Simulation summary

We ran r²SCAN on TlO2 (I4/mmm, No. 139) and found that its bulk elastic modulus is 135 GPa.
When GaInTe2 (Pbca, No. 61) is calculated with HSE, the calculated direct gap Eg^dir is 1.12 eV and the calculated Eg (with SOC) is 0.94 eV.